Computed values

Compound & Case & Method & Remark & Barrier height for polarization switching [meV per formula unit] \\
\hline
polar orthorhombic (Pca21) ZrO2 with Sn on 6.25% of the cation sites & (001) film at -2% biaxial strain, one quasi-random Zr30Sn2O64 cell, lowest unconstrained path found for polarization reversal in 32 formula units & r²SCAN+rVV10 & not checked against measurements; the path passes a structure below both polar states & 26.6 \\